cubic antiperovskite Sr3SnO, arsenic on the tin site, 1 of 7 replaced; HSE06 (remark: doubtful: it includes the strain energy of another functional's geometry); substitutional energy: -0.02 eV
CdHg4SeTe4 (space group Imm2); Stillinger-Weber (force field); arithmetic mean of the Voigt and Reuss shear moduli: 16.12 GPa; Young's modulus E in the Hill approximation: 43.09 GPa; isotropic Poisson ratio (VRH): 0.337; polycrystalline longitudinal sound velocity: 2.924 km/s; polycrystalline shear wave velocity: 1.450 km/s; Θ_D (elastic): 151.7 K
monoclinic CsSnF2Br (space group Cm); PBEsol; softest optical mode frequency at q = 0 (negative if unstable): 45.97 1/cm
CoNi2Cu5 (space group R3m); PBEsol (remark: without LO-TO splitting); highest phonon wavenumber at q = 0 (without LO–TO splitting): 295 1/cm
AcFBrI, neutral iodine-on-bromine antisite defect in a sheet, relative to the pure elements, supercell of 36 atoms; PET-OMat-S (machine-learned potential); defect formation energy: 0.64 eV
TaTi3Ru2Rh2Co4Al4 (space group Fmm2); r²SCAN (remark: doubtful: it includes the strain energy of another functional's geometry); mixing energy relative to Ti2RuRhCo2Al2 and Ta2RuRhCo2Al2 in the P-4m2 structure: 38.34 meV per atom
orthorhombic Ti6Co5Cu(001) surface (space group Immm), 6.3 Å thick film; r²SCAN (remark: doubtful); magnetic moment: 0.01 μB per atom
tetragonal In3S4 (space group I4_1/amd), cadmium on the indium site (6-fold site), 1 of 12 replaced; r2SCAN+D3(BJ)-ATM; DOS near E_F (about ±0.4 eV): 0.271 states/eV per atom
orthorhombic Ca2GaSi (space group Amm2); HSE06; calculated band gap: 0.00 eV
orthorhombic pentatantalum trisilicide (space group Fmmm), antimony on the tantalum site (4-fold site), 1 of 20 replaced; r2SCAN+SOC (remark: doubtful: it includes the strain energy of another functional's geometry); substitutional energy: 5.41 eV
rhombohedral Ir3Co4(11-20) surface (space group R3m), 5.2 Å thick film; PBEsol; mean distance to the closest neighbouring atom: 2.388 angstrom; slab thickness between the outermost nuclei: 3.747 angstrom; minimum distance between any two atoms: 2.303 angstrom
Mg2Rh (space group P-62m), In substituting for Mg (12-fold site), 1 in 18; BEEF-vdW (remark: doubtful: it includes the strain energy of another functional's geometry); substitutional energy: 0.08 eV